DFT results

## CsKAg4Cl4IBr (space group Pm)
AM05 results
remark: doubtful: it includes the strain energy of another functional's geometry
energy of mixing from Cs2Ag4Cl4IBr and K2Ag4Cl4IBr in the Pm structure: 2.197 meV/atom